First-principles data

When Sr₃V₂O₈ (strontium orthovanadate) in No. 5 is calculated with BLYP (remark: doubtful), the hole effective mass (harmonic mean over directions) is 2.774 m₀.